DFT results

Calculations on the reaction Mo(acac)* → Mo* + acac* on Mo(110) (acac: acetylacetonate) with rev-vdW-DF2 (remark: this method missed its lab check; the barrier may be far too high, as the path may not begin at the reactant's lowest pose) yield an ETS − EIS, with the adsorbed reactant as initial state of 0.56 eV. With rev-vdW-DF2, we obtain for the reaction CH3NC(CH2)NCH3* → CH3NC(CH2)NCH2* + H* on Ru(10-11) (remark: this method missed its lab check) an ETS − EIS, with the adsorbed reactant as initial state of 0.60 eV.